First-principles data

Crystal	System	Functional	Remark	Oxygen-17 quadrupolar coupling C_Q [MHz]
a-InGaZnO4 (low density, 5.53 g/cc)	O atom (bonded to 4 Zn; to 5 Zn without the defect; 3.62 Å from the defect) at an O vacancy (charge +2; the missing O was bonded to 1 In, 2 Ga and 1 Zn; nearest metals In at 2.4 Å, Ga at 2.5 Å, Zn at 2.5 Å, Ga at 2.7 Å and Ga at 3.3 Å)	LAK on r2SCAN geometries	such values missed their lab check; a learned potential made the glass	1.59